* baddeleyite (ZrO<sub>2</sub>), (Ta<sub>Zr</sub>–C<sub>O</sub>) defect complex, C1-symmetric defect at the 4-fold O site, q = -1: HSE06 at r²SCAN's lattice carbon–tantalum bond distance in the defect center 1.971 angstrom